- gas-phase reaction HfF3Cl → HfF2Cl + F: a collision-limit estimate on CCSD(T)//PBE0-D3(BJ) (remark: not checked against measurements) upper limit of log10 k∞ (k∞ in s⁻¹) at 200 °C -56.6, upper limit of log10 k∞ (k∞ in s⁻¹) at 300 °C -43.8, upper limit of log10 k∞ (k∞ in s⁻¹) at 400 °C -34.7
- the gas-phase reaction Zr(OMe)4(OH2) → Zr(OMe)4 + H2O: a collision-limit estimate on ωB97M(2)//PBE0-D3(BJ) (remark: not checked against measurements; at the collision or kT/h limit) upper limit of log10 k∞ (k∞ in s⁻¹) at 400 °C 13.1
- gas-phase reaction Ti(NMe2)3(hfac) → Ti(NMe2)3 + hfac, hfac: hexafluoroacetylacetonato: a collision-limit estimate on PBE0-D3(BJ) (remark: not checked against measurements) upper limit of log10 k∞ (k∞ in s⁻¹) at 200 °C -28.5, upper limit of log10 k∞ (k∞ in s⁻¹) at 300 °C -19.8, upper limit of log10 k∞ (k∞ in s⁻¹) at 400 °C -13.6
- gas-phase reaction ZrBr3 → ZrBr2 + Br: a collision-limit estimate on ωB97M-V//PBE0-D3(BJ) (remark: not checked against measurements; a ground state's spin is unsure) upper limit of log10 k∞ (k∞ in s⁻¹) at 200 °C -30.8, upper limit of log10 k∞ (k∞ in s⁻¹) at 300 °C -22.5, upper limit of log10 k∞ (k∞ in s⁻¹) at 400 °C -16.6
- gas-phase reaction Zn(EtCp)2 → Zn(EtCp) + EtCp: a collision-limit estimate on PBE0-D3(BJ) (remark: not checked against measurements) upper limit of log10 k∞ (k∞ in s⁻¹) at 200 °C -5.8, upper limit of log10 k∞ (k∞ in s⁻¹) at 300 °C -1.2, upper limit of log10 k∞ (k∞ in s⁻¹) at 400 °C 2.1
- gas-phase reaction Pb(OH)3 → Pb(OH)2 + OH: a collision-limit estimate on CCSD(T)//PBE0-D3(BJ) (remark: not checked against measurements) upper limit of log10 k∞ (k∞ in s⁻¹) at 200 °C 7.9, upper limit of log10 k∞ (k∞ in s⁻¹) at 300 °C 9.4, upper limit of log10 k∞ (k∞ in s⁻¹) at 400 °C 10.5
- gas-phase reaction ZrEt4 → ZrEt3 + Et: a collision-limit estimate on PBE0-D3(BJ) (remark: not checked against measurements) upper limit of log10 k∞ (k∞ in s⁻¹) at 200 °C -11.0, upper limit of log10 k∞ (k∞ in s⁻¹) at 300 °C -5.6, upper limit of log10 k∞ (k∞ in s⁻¹) at 400 °C -1.9
- gas-phase reaction NbF5(NH3) → NbF5 + NH3: a collision-limit estimate on ωB97M-V//PBE0-D3(BJ) (remark: not checked against measurements) upper limit of log10 k∞ (k∞ in s⁻¹) at 200 °C 4.7, upper limit of log10 k∞ (k∞ in s⁻¹) at 300 °C 6.9, upper limit of log10 k∞ (k∞ in s⁻¹) at 400 °C 8.5